monoclinic Nb2O5 (P21/m) (600 K) was studied in r2SCAN+rVV10, where its median free path ℓ of the phonons that carry heat equals 5.5 nm, its median phonon group velocity (heat-carrying modes) equals 3.1 km s⁻¹ and its thermal-conductivity-weighted median phonon lifetime equals 1.9 ps. monoclinic In2CdCu2Se5 (Cm) (300 K) was studied in r2SCAN+rVV10, where its median free path ℓ of the phonons that carry heat equals 150 nm, its median phonon group velocity (heat-carrying modes) equals 2.0 km s⁻¹ and its thermal-conductivity-weighted median phonon lifetime equals 70 ps. Within r2SCAN, LuPrO3 perovskite (300 K) is found to have a median free path ℓ of the phonons that carry heat of 34 nm, a median phonon group velocity (heat-carrying modes) of 2.7 km s⁻¹ and a thermal-conductivity-weighted median phonon lifetime of 9.8 ps. rhombohedral InFe2BiO6 (R3) (600 K) was studied in r2SCAN+U, where its median free path ℓ of the phonons that carry heat equals 28 nm, its median phonon group velocity (heat-carrying modes) equals 2.8 km s⁻¹ and its thermal-conductivity-weighted median phonon lifetime equals 8.8 ps.